DFT results

a-SiO$_2$/a-InGaZnO$_4$ interface with a nearby oxygen vacancy, 5.9 Å into the amorphous SiO2 from interface 2, total charge 0, reaction: Si-Si + a free H atom → Si• + H-Si, or a bridge of H by HSE06 hybrid DFT (remark: one path at one site in one model; not checked against measurements) -> energy of the initial state relative to the neutral site alone and a free H atom 0.04 eV, energy of the transition state relative to the neutral site alone and a free H atom 0.10 eV